## MgZnSn2O6 (R3), Cu substituting for Zn, 1 in 4
SevenNet-l3i5 (machine-learned potential) results
energy of substitution: 2.3 eV

## antifluorite Ir2P, tellurium substituting for phosphorus, 1 in 8
RPBE results
remark: doubtful: it includes the strain energy of another functional's geometry
energy of substitution: 3.5 eV

## rhombohedral Au2In3Sn (R3m), bismuth substituting for tin, 1 in 4
r²SCAN+SOC results
remark: doubtful: it includes the strain energy of another functional's geometry
energy of substitution: 0.4 eV

## triclinic SiPCl (P1), selenium substituting for chlorine, 1 in 10
MACE-MPA-0 (machine-learned potential) results
remark: doubtful: it includes the strain energy of another functional's geometry
energy of substitution: 0.7 eV

## monoclinic GeSi2N4 (Pm), carbon substituting for nitrogen (site 3 of 8), 1 in 16
PBE results
remark: doubtful: it includes the strain energy of another functional's geometry
energy of substitution: 2.9 eV

## antiperovskite Sr3SnO (Pm-3m), bismuth substituting for tin, 1 in 7
LDA results
remark: doubtful: it includes the strain energy of another functional's geometry
energy of substitution: -0.2 eV

## TaMoS4 (Pmmn), Se substituting for S (next to 1 Mo and 2 Ta), 1 in 16
optB88-vdW results
remark: doubtful: it includes the strain energy of another functional's geometry
energy of substitution: 0.8 eV

## rhombohedral Co3PdSi4 (R3), ruthenium substituting for cobalt, 1 in 12
PET-OMat-S (machine-learned potential) results
energy of substitution: -0.2 eV

## cubic Zr4Co7Si6 (Im-3m), tungsten substituting for zirconium, 1 in 8
SevenNet-l3i5 (machine-learned potential) results
energy of substitution: 1.9 eV

## monoclinic ordered Ga0.6Al0.4Sb (Cm), lead substituting for gallium (site 2 of 3), 1 in 9
PBEsol results
energy of substitution: 1.1 eV

## cubic SrTiO3 (Pm-3m), antimony substituting for titanium, 1 in 7
PBEsol results
energy of substitution: 6.0 eV

## trigonal Ag2F (P-3m1), nitrogen substituting for fluorine, 1 in 9
WC results
remark: doubtful: it includes the strain energy of another functional's geometry
energy of substitution: 5.2 eV